Simulation summary

Within DD-r²SCAN, O on C's site in 3C-SiC (F-43m) (net spin 0 μB at charge +2 and 1 μB at charge +1) (remark: such barriers missed their lab check, and real ones can be far lower) is found to have a classical activation energy for electron capture at charge +2, from the CC diagram of 0.28 eV and an electron capture barrier from Marcus theory (initial charge state +2) of 0.26 eV.
Within DFT (r2SCAN), phosphorus at the sulfur position in cubic ZnS (net spin 0 μB at charge +3 and 1 μB at charge +2) (remark: it has rearranged away from the named sites; one charge is never the lowest (negative U); one vibration describes it poorly; one charge would lose its carrier to a band; such barriers missed their lab check, and real ones can be far lower) is found to have a classical hole trapping barrier from configuration-coordinate potential energy curves, defect charge +2 before capture of 0.98 eV.